Task: estimate the r²SCAN+rVV10 result for atomic Br adsorbed on bare NiSi(010), in the setting Pnma, whose b is the shortest axis (θ = 0.89 nm⁻²) (remark: the thin slab distorts; the surface is metastable, as it has a lower form).
Answer: shortest adsorbate–surface Br–Si distance 2.27 angstrom

Task: estimate the rev-vdW-DF2 result for surface-bound CH$_3$Br on silicon-terminated tetragonal WSi$_2$(112).
Answer: shortest Br-Si distance (adsorbate Br, surface Si) 2.88 angstrom, C-H bond length of the adsorbed species 1.09 angstrom and C-Br bond length of the adsorbed species 1.97 angstrom

Task: estimate the r²SCAN+rVV10 result for Br$_2$ adsorbed on the clean, buckled-dimer Si(100)-p(2×2) surface (coverage 0.85 per nm², reacted: split into 2 × Br (on Si), 1 Br-Br bond opened).
Answer: shortest adsorbate–surface Br–Si distance 2.24 angstrom